Simulation summary

r²SCAN+rVV10 gives Im-3m Nb(111) on P-3c1 Mg4Ta2O9(0001) a d_min (film–substrate) of 2.16 Å and an interface dipole potential step ΔV of 1.78 eV.

r²SCAN+rVV10 gives SrSc4Pt5 (R-3m) a shear modulus G of 43 GPa and a Young modulus of 111 GPa.

r²SCAN+rVV10 gives bilayer TiNBr an interfacial work of separation of 0.248 J/m^2, an interlayer sliding stiffness of 18.0 GPa/nm and a vertical gap between the layers' outermost atomic centres of 2.88 Å.

r²SCAN+rVV10 predicts that P-4m2 AlInP2(100) [zincblende (110)] on R-3m RbTmS2(0001), fit 3 has a separation work of 0.246 J/m^2, a d_min (film–substrate) of 3.39 Å and an interface dipole potential step ΔV of 2.66 eV.

HSE06+SOC gives the Hg0.3125Zn0.4375Cd0.25S/GaAs heterojunction (substrate: GaAs(110)) (remark: this method failed a lab check: barrier for electrons) a conduction band offset ΔEc (positive if lower in Hg0.3125Zn0.4375Cd0.25S) of 0.638 eV.

r²SCAN+rVV10 with HSE06 band edges gives BaTiO3 (100) [P4mm] with a Pd (100) [Fm-3m] overlayer (remark: this method failed a lab check: a barrier's change between two metals on one substrate) an electron injection barrier of 0.489 eV and a hole injection barrier of 2.80 eV.

r²SCAN+rVV10 with HSE06 band edges predicts that BaGeF6 (01-12) [R-3m] on an AgInSe2 (110) [I-42d] substrate has a valence band offset ΔEv (positive if lower in AgInSe2) of -5.03 eV and a conduction band offset ΔEc (positive if lower in AgInSe2) of 2.64 eV.

r²SCAN+rVV10 predicts that a film of ZrSiSe (001) [P4/nmm] on VNi3 (001) [I4/mmm] has a separation work of 2.12 J/m^2, a d_min (film–substrate) of 2.48 Å and a contact potential difference of 0.242 eV.

r²SCAN+rVV10 gives a film of Cu (100) [Fm-3m] on RuAs2 (101) [Pnnm] (remark: this method failed a lab check: work of separation) a separation work of 2.70 J/m^2.

r²SCAN+rVV10 predicts that a film of TaB2 (0001) [P6/mmm] on CaSO4 (001) [Cmcm] (remark: this method failed a lab check: work of separation) has a separation work of 0.721 J/m^2.

r²SCAN+rVV10 gives Fm-3m PbSe(110) on Pnma GeSe(001) a separation work of 0.343 J/m^2, a d_min (film–substrate) of 2.54 Å and an interface dipole potential step ΔV of -0.332 eV.

r²SCAN+rVV10 gives a film of LaOF (100) [P4/nmm] on BeS (110) [F-43m] a separation work of 0.875 J/m^2, a d_min (film–substrate) of 1.50 Å and an interface dipole potential step ΔV of -2.12 eV.

r²SCAN+rVV10 gives BaSnS3 (Pnma) a bulk elastic modulus of 56 GPa.

r²SCAN+rVV10 with HSE06 band edges predicts that CaPtO3 (010) [Cmcm] on an Y3TaO7 (110) [C2221] substrate has a valence band offset ΔEv (positive if lower in Y3TaO7) of -0.768 eV and a conduction band offset ΔEc (positive if lower in Y3TaO7) of -2.72 eV.

r²SCAN+rVV10 gives a film of Al (100) [Fm-3m] on CdZnTe2 (001) [P-4m2] [zincblende (100)] (remark: this method failed a lab check: work of separation) a separation work of 0.590 J/m^2.

r²SCAN gives a-SiO2/(Ta,B)Ox/a-HfO2 (Ta:B = 75:25 in the interlayer) (remark: a learned potential made the glass) a Vth shift of -0.189 V, an increase in total thickness (Δd) of 3.08 Å and a (E − E_crystalline oxide) per cation of 0.179 eV.